Simulation summary

At the rev-vdW-DF2 level, layer of Br adatoms on the (100) surface of TiN with mixed N-Ti termination (periodic surface cell of 1.07 square nanometres) shows a work function of the adsorbate-covered surface at 7.5 per nm² of 5.96 eV, a q$_{Bader}$ per adsorbate (average, 7.5 nm⁻²) of -0.44 e, a work function of the adsorbate-covered surface at 8.4 per nm² of 5.92 eV, a q$_{Bader}$ per adsorbate (average, 8.4 nm⁻²) of -0.43 e, a work function of the adsorbate-covered surface at 9.3 per nm² of 5.82 eV and a q$_{Bader}$ per adsorbate (average, 9.3 nm⁻²) of -0.38 e.

According to optB88-vdW//rev-vdW-DF2, the surface reaction H$_2$O(ads) + O(ads) → 2 OH(ads) on Ru(0001) (remark: not checked against measurements) has a reaction energy E$_{rxn}$, non-interacting separate adsorbates of 0.21 eV.

According to LAK ΔSCF on r2SCAN geometries, an In atom (with a share of the trapped electrons; neighbours O at 2.08, 2.09 and 2.14 Å; nearest metal Zn at 2.77 Å; 1.24 Å from the defect) at an O vacancy (charge 0; the missing O was bonded to 3 In and 1 Zn; nearest metals In at 1.2 Å, Zn at 2.1 Å, In at 2.3 Å, In at 3.1 Å and In at 3.2 Å) in amorphous In-Zn-O with In:Zn = 1:2 (remark: not checked against measurements; a learned potential made the glass; the structure isn't a minimum in HSE06) has a ΔE$_B$(In 3d) with respect to the pristine-film In average of -0.57 eV.

At the r2SCAN+rVV10 level, one Ar atom in hydrogenated amorphous silicon, with 10% H (modelled as H12Si108) (at one cell's lowest site, centred 2.48 Å from the nearest atom of the undisturbed glass, closest contact Ar to H 2.63 Å, at rest) (remark: a learned potential made the glass) shows an atoms-in-molecules (AIM) charge on argon of -0.03 e, a maximum displacement d$_{max}$ of any glass atom of 0.18 Å and a strain energy stored in the glass of 0.03 eV.

According to DD-PBE0 on HSE06 geometries, a Zr interstitial in monoclinic ZrO$_2$ (charge -1, spin 1/2, about C1 symmetry, nucleus: Zr with 7 O at 2.04 to 2.29 Å, 3.37 Å from the atom with the most spin) (remark: hardly checked against measurements for such a metal; the orbital term is left out, and may be large; the isotropic part lacks core polarization) has a ⁹¹Zr dipolar hyperfine term T (A∥ = a$_{iso}$ + 2T) of -0.40 MHz.

At the ωB97M-V/SMD//B3LYP-D4 level, the second transition state in the aqueous cleavage of the Ge-Ge bond of Ge(GeH3)F2-GeH3 (a cluster model of germanium) by HF2⁻ (3 further explicit waters, etchant at 1 mol/L, associative path; at this point: Ge-F forms, Ge-Ge breaks and H transfer) (remark: the vibrations don't confirm a saddle) shows a Wiberg bond order between the central Ge and the leaving Ge of 0.06, an intrinsic atomic orbital partial charge on the central germanium atom of 1.44 e, an IAO charge q(Ge) of the leaving atom of -0.38 e and a Wiberg bond index (WBI) for the incipient Ge–F bond of 0.08.

At the r2SCAN meta-GGA level, Mo on W's site in amorphous W39Si23N38 (mean over sites) (remark: not checked against measurements; a learned potential made the glass; sites were chosen for an easy hop of the host's atom) shows a binding energy with an adjacent tungsten vacancy, positive when binding is favorable of -0.05 eV, an E$_m$ into a neighbouring V_W of 1.30 eV and a vacancy-mechanism activation energy referenced to W self-diffusion, ΔE$_m$ − E$_b$ with E$_b$ positive for attraction of -0.11 eV.

According to rev-vdW-DF2, the reaction CH2C(CH)N* → CH2CCH* + N* on Ni/Si-terminated NiSi(010) (axes b < a < c) has a r(C···N) of the scissile bond in the transition structure of 2.19 Å, a magnitude of the TS imaginary frequency with the slab atoms held fixed of 363 1/cm, a Bader charge on the adsorbate in the transition state (net) of -2.54 e and a ΔZPE‡ (forward) of -0.09 eV.

According to r2SCAN meta-GGA, the 24 Zn atoms in amorphous InGaZnO4 of low density (5.53 g/cm³) (defect-free, quenched sample 1) (remark: such values missed their lab check; a learned potential made the glass) has an overall mean magnitude of the ⁶⁷Zn NMR quadrupolar coupling C_Q of 21.3 MHz, a mean absolute ⁶⁷Zn C_Q of the 20 ZnO4 sites of 21.7 MHz and a mean absolute ⁶⁷Zn C_Q of the 4 ZnO5 sites of 19.4 MHz.

According to r2SCAN+rVV10, single Pb atom on freestanding monolayer h-BN with a tetravacancy (one B and its three nearest neighbours missing) (landing site, 68 atoms in the sheet supercell) has an E$_{HOMO}$ − E$_{vac}$ (atom side) of -3.74 eV and a bottom empty electronic level, measured from the vacuum level on the side where the atom sits of -2.71 eV.

At the r2SCAN+rVV10 level, rutile TiO$_2$ (film orientation: (001), biaxial strain: -2%, SG: P42/mnm) (remark: not checked against measurements) shows an avg. bond distance for Ti of 1.941 Å, a shortest Ti bond length of 1.931 Å, an effective coordination number (ECN) of titanium of 6, a greatest distance of any Ti atom from its ideal site of 0.00 Å and a greatest distance of any O atom from its ideal site of 0.01 Å.

At the r2SCAN meta-GGA level, an O atom (neighbours Ga at 1.83 Å (which has 3 O), Zn at 1.97 Å (4 O), Ga at 2.11 Å (5 O); 2.0 Å from the defect) at an O vacancy holding one H (charge 0; as H on metal; the missing O was bonded to 2 Ga and 2 Zn; nearest metals Zn at 1.9 Å, Zn at 2.0 Å, Ga at 2.4 Å, Ga at 2.4 Å and Zn at 3.1 Å) in amorphous Ga-Zn-O with Ga:Zn = 1:1 (remark: not checked against measurements; a learned potential made the glass; this form is never the stable one in HSE06) shows an isotropic ¹⁷O hyperfine constant a$_{iso}$ of -86.0 MHz, a principal ¹⁷O HFCC (smallest in magnitude) of -63.0 MHz, a ¹⁷O HFC tensor principal value of intermediate magnitude of -64.0 MHz and a largest-magnitude ¹⁷O A-tensor principal component of -131 MHz.

According to ωB97M-V//ωB97X-D3(BJ), AsO(OH) → As(OH) + O (gas phase) (remark: not checked against measurements) has a bond dissociation energy D_0 of 5.56 eV.

According to rev-vdW-DF2, the band of the O-H stretch of hydrogen-bonded OH bonded to two Al and Hf (the higher in wavenumber of 2 such; one mode per cell) at the reacting site after the step O-HfCl3* + H2O → O-HfCl2(OH)* + HCl (earlier: HfCl4 binds at O-H and loses Cl as HCl) on (0001)-oriented α-Al$_2$O$_3$ with a hydroxylated surface (15.3 bridging OH sites/nm²) (slab model with a cell area of 1.4 nm²) (remark: such values missed their lab check in r2SCAN+rVV10; the product may have lower forms) has a harmonic wavenumber of 3263 1/cm.

At the r2SCAN+rVV10 on rev-vdW-DF2 geometries level, an ordered monolayer of the amine C8H19N (R-NH2 → RNH2*, R = octyl) on bare Mo(110) substrate (surface density 3.58 molecules per nm², 1 in each cell) (remark: not checked against measurements) shows an average reaction energy per adsorbate (uncoated surface and gas as reference, negative = favourable) of -1.83 eV and a work function of the bare surface of 4.76 eV.

At the r2SCAN + Boltzmann transport with a constant relaxation time level, orthorhombic Cu$_2$Sr$_2$O$_5$ [Pbam, #55] (r2SCAN-optimized geometry with lattice parameters c < a < b) (remark: this method missed its lab check on Hall coefficients for a constant mean free path; it has a gap, or nearly one, in some functional, so may be no metal; the mean Hall coefficient's sign depends on the scattering that is assumed; so anisotropic that a polycrystal's value can lie far from the mean) shows an ordinary Hall effect (OHE) coefficient in a weak a-axis magnetic field at 295 K (negative for electrons) of -33.2 ×10⁻¹⁰ m³/C, an ordinary R$_H$ at 295 K (H ∥ b, low-field limit, negative if electron-like) of -20.2 ×10⁻¹⁰ m³/C, a low-field ordinary R$_H$ (295 K, H ∥ c) of 29.8 ×10⁻¹⁰ m³/C and a direction-averaged ordinary low-field Hall coefficient R$_H$ at 295 K (negative for electrons) of -7.88 ×10⁻¹⁰ m³/C.

At the PBE0-D4//rev-vdW-DF2 level, solid Sc(C5HMe4)2(BH4) (C5HMe4 has SMILES Cc1c(C)c(C)[cH-]c1C) (molecular crystal, SG P21/c, 4 f.u./primitive cell) (remark: the same calculation in rev-vdW-DF2 missed its lab check on differences between like compounds) shows an electronic sublimation energy (no vibrational corrections) of 111.2 kJ mol⁻¹, a sublimation enthalpy at 298 K, estimated as the static lattice energy magnitude minus 2RT of 106.2 kJ mol⁻¹ and a D4 term of the sublimation energy excluding zero-point and thermal effects of 118.8 kJ mol⁻¹.

At the r2SCAN meta-GGA level, cleavage through a sheet of interstitial He in the (111) plane of Si [Fd-3m] (1.95 He per nm² or 1 per 4 primitive cells of the plane, neutral cell, cut between atomic planes 2.36 Å apart) (remark: not checked against measurements; may depend on the slab's thickness; less certain, as the guest may lift the face's reconstruction) shows a change in relaxed cleavage energy per helium atom (energy of segregation from the crystal to the cleaved surface, negative means embrittlement) of -1.18 eV, a relative change in relaxed W$_{sep}$ vs. the pure crystal of -12.2 % and an energy per unit cross-sectional area to cleave into two relaxed surfaces of 2.66 J/m2.

According to scalar-relativistic LDA, an isolated pair of neutral Cs and W atoms (lowest electronic state found, head-on collision, by centre-of-mass energy) (remark: not checked against measurements) has a minimum internuclear distance at a collision energy of 300 eV of 1.012 Å, a minimum internuclear distance at a collision energy of 1000 eV of 0.756 Å and a minimum internuclear distance at a collision energy of 3000 eV of 0.557 Å.

According to r2SCAN+rVV10, SiMe3Cl adsorbed on amorphous SiO2 with 2.1 OSiMe3 and 2.1 OH per nm² (undissociated, 0.69 molecules/nm²) (remark: not checked against measurements; one small patch, and a learned potential made the glass) has an E$_{ads}$ (negative for stable adsorption) of -0.54 eV.

At the PBE0-D3(BJ) level, gaseous SbH2(OtBu) shows a μ of 0.91 D, an energy of the highest-lying occupied molecular orbital of -7.36 eV, a calculated frontier orbital energy gap of 6.46 eV, a zero-point correction of 365.1 kJ mol⁻¹, a standard entropy S° at 298 K of 392 J/(mol K) and a harmonic frequency of the mode with the highest IR intensity of 1913 1/cm.

According to HSE06 on r2SCAN+rVV10 geometries, Mg+Nb co-substituted rocksalt GaN (cation-site fractions: 16.7% Mg, 8.33% Nb) (cell and ions relaxed to zero stress, single Ga$_{36}$Mg$_8$Nb$_4$N$_{48}$ SQS cell) (remark: the same calculation in r2SCAN+rVV10 missed its lab check) has a ΔE relative to wurtzite of 607.5 meV per formula unit.

According to harmonic transition-state theory on rev-vdW-DF2, the reaction AlH3(N(CH3)3)* → AlH2(N(CH3)3)* + H* on Al/Ni-terminated NiAl(110) precovered with 2.4 acac per nm² (1.64 nm² cell, acac: acetylacetonate) (remark: this method missed its lab check on clean surfaces' barriers; may be too fast, as any rise to the separated fragments isn't counted) has a 200 °C forward rate constant, log10(k/s⁻¹) of 11.2, a 300 °C forward rate constant, log10(k/s⁻¹) of 11.6, a 400 °C forward rate constant, log10(k/s⁻¹) of 11.8 and a decadic logarithm of the reactive sticking coefficient at 300 °C in the absence of blocking by the layer of 0.0.

At the transition-state theory on optB88-vdW//r2SCAN+rVV10 level, the reaction Hf(NMe2)4 → Hf(NMe2)3* + NMe2* (Hf(NMe2)4 = tetrakis(dimethylamido)hafnium) at a full inhibitor layer of butyl(dimethylamino)dimethylsilane (bound by SiMe2(nBu)(NMe2) → SiC8H20N* + ½ H2; 2.0 per nm²), less one molecule per cell, on bare W(110) (1.48 nm² cell, gas at 10 Pa) (remark: not checked against measurements; from a constrained structure, not a true saddle; the product can fall back, so it assumes a further step that takes 1 s; the top may be a constrained point on the way into the layer; with estimated vibrations) shows a base-10 logarithm of the per-site net rate in s⁻¹ at 150 °C, assuming no competing reactions of -0.7, a base-10 logarithm of the per-site net rate in s⁻¹ at 250 °C, assuming no competing reactions of -4.2 and a base-10 logarithm of the per-site net rate in s⁻¹ at 350 °C, assuming no competing reactions of -6.7.

According to ωB97M-V//ωB97X-D3(BJ), the reaction ReI$_2$⁺(g) → ReI(g) + I⁺(g) (remark: not checked against measurements; includes a large, rough spin-orbit shift; a ground state's spin is unsure) has an E$_{diss}$ at 0 K of 5.18 eV.

According to harmonic transition-state theory on optB88-vdW//rev-vdW-DF2, the reaction SiN* → N* + Si* on Si-terminated NbSi2(10-12) (remark: the same calculation in rev-vdW-DF2 missed its lab check on barriers) has a 200 °C forward rate constant, log10(k/s⁻¹) of 1.8, a 300 °C forward rate constant, log10(k/s⁻¹) of 3.7 and a 400 °C forward rate constant, log10(k/s⁻¹) of 5.0.

According to LC-ωPBE-D3(BJ)/SMD//B3LYP-D4, the reaction Si(CH$_3$)$_3$(OSiH$_3$) + H$_2$SO$_4$ → Si(CH$_3$)$_3$(OS(O)$_2$(OH)) + SiH$_3$(OH) in aqueous solution (1 M undissociated species in pure water, implicit solvent only) (remark: checked against only a few measurements) has a ΔG at 25 °C of -4.8 kJ mol⁻¹.

According to rev-vdW-DF2, benzene adsorbed on bare C54-TiSi2(001) (coverage 0.64 per nm², intact) (remark: not checked against measurements; the thin slab distorts; the surface is metastable, as it has a lower form) has an E$_{ads}$ (negative for stable adsorption) of -0.70 eV.

At the r2SCAN meta-GGA level, an In atom (with a share of the trapped electrons; neighbours O at 2.08, 2.12 and 2.22 Å; nearest metal In at 2.79 Å; 1.71 Å from the defect) at an O vacancy (charge 0; the missing O was bonded to 3 In and 1 Ga; nearest metals In at 1.7 Å, In at 2.0 Å, Ga at 2.2 Å, In at 2.7 Å and Ga at 3.3 Å) in amorphous In-Ga-O with In:Ga = 2:1 (remark: not checked against measurements; a learned potential made the glass; includes a lasting rearrangement of the glass; with the core hole its sign may differ) shows an initial-state chemical shift of the In 1s binding energy from its mean in the defect-free film of 0.49 eV and a defect-induced initial-state shift in the In 1s binding energy of the same atom of 0.15 eV.

At the ωB97M-V//ωB97X-D3(BJ) level, the gas-phase dissociative ionization e⁻ + [GaH3]2 → GaH3⁺ (as loosely held pieces) + GaH3 + 2 e⁻ (remark: not checked against measurements) shows a thermochemical threshold at 0 K of 11.22 eV.

At the detailed balance with unit sticking on r2SCAN+rVV10//rev-vdW-DF2 level, the adsorbed acetylacetonato complex AlH$_2$(acac) on Ni(111) (acac: acetylacetonate) (remark: the same calculation in rev-vdW-DF2 missed its lab check on binding energies; a bond is so stretched that an adsorbate may be little more than its pieces; a pose with a barely broken bond is lower; some starts fell apart, so it may be short-lived) shows a log10 of the desorption rate constant in s⁻¹ at 200 °C of -7.7, a log10 of the desorption rate constant in s⁻¹ at 300 °C of -3.1 and a log10 of the desorption rate constant in s⁻¹ at 400 °C of 0.1.

According to DD-PBE0, V_OH defect (one H inside an O vacancy) in a-In-Ga-Zn-O with In:Ga:Zn = 1:3:6 (site mean, E$_F$ set to the CBM, μ values = ½E(O$_2$) and ½E(H$_2$)) (remark: a learned potential made the glass; not checked against measurements; some of its traps are shallow in r2SCAN, and may ionise in a larger cell) has a defect formation energy E^f[X^q] for q = -1 of 3.98 eV.